| formula | system | theory | mean Bader charge of Y [e] | mean Bader charge of Zr [e] | mean Bader charge of O [e] |
|---|---|---|---|---|---|
| antipolar orthorhombic (Pbca) ZrO2 with Y on 12.5% of the cation sites and compensating vacancies on 3.12% of the O sites | clamped to the polar phase's (001) plane at 0% biaxial strain, in its own lowest orientation, one quasi-random Zr28Y4O62 cell | r2SCAN+rVV10 | 2.25 | 2.68 | -1.36 |